Simulation summary

Q: What does transition-state theory on r2SCAN+rVV10 give for MoOF4 adsorbed on a full inhibitor layer of acetic acid (bound by AcOH → C2H3O2* + ½ H2; 7.4 per nm²) on W(110) (clean surface) (1.48 nm² supercell) (remark: not checked against measurements; each molecule is taken to wait as the bound ion; the adsorbed precursor is ionized, so this holds only at about one per cell; with estimated vibrations)?
A: The Arrhenius desorption activation energy of the intact molecule at 400 °C is 1.35 eV, the log10 of the frequency factor for molecular desorption in s⁻¹ at 400 °C is 15.9, the log10 of the molecular desorption rate constant in s⁻¹ at 250 °C is 2.9, the log10 of the molecular desorption rate constant in s⁻¹ at 400 °C is 5.8 and the log10 of the molecular desorption rate constant in s⁻¹ at 550 °C is 7.6.